DFT results

the gas-phase ion-pair formation e⁻ + AlMe(NH2)2 → AlMe(NH2)⁺ + NH2⁻ + e⁻ | PBE0-D3(BJ)//ωB97X-D3(BJ) (remark: not checked against measurements) | thermodynamic threshold energy at 0 K: 10.32 eV